Computed values

Zr2GeSiS2 [P-4m2], +0.8% biaxial strain in the (001) plane
functional: DFT-PBEsol
lattice constant a: 3.589 Å
lattice constant c: 7.955 Å
density: 5.629 g/cm³
mean distance to the nearest neighbour: 2.627 Å
shortest distance from Ge to its first shell of neighbours: 2.538 Å
longest distance from Ge to its first shell of neighbours: 2.825 Å